DFT results

V5MoGe2 (space group P-4m2) was studied in DFT (r2SCAN), where its states at the Fermi level equals 1.13 per eV per atom.
YPd3Ga2 (space group P6/mmm) was studied in DFT (r2SCAN), where its states at the Fermi level equals 0.53 per eV per atom.
MgNiSn3 (space group C2/m) was studied in DFT (r2SCAN), where its states at the Fermi level equals 0.37 per eV per atom.
Co2NiGe (space group I4/mmm) was studied in DFT (r2SCAN), where its states at the Fermi level equals 0.74 per eV per atom.
Y2MgNi4Ga3 (space group P-4m2) was studied in DFT (r2SCAN), where its states at the Fermi level equals 0.59 per eV per atom.
Within DFT (r2SCAN), Pd5HgSe (space group P4/mmm) is found to have a states at the Fermi level of 0.33 per eV per atom.
YNi3Be2 (space group P6/mmm) was studied in DFT (r2SCAN), where its states at the Fermi level equals 0.44 per eV per atom.
Ta4BC2 (space group Cmcm) was studied in DFT (r2SCAN), where its states at the Fermi level equals 0.33 per eV per atom.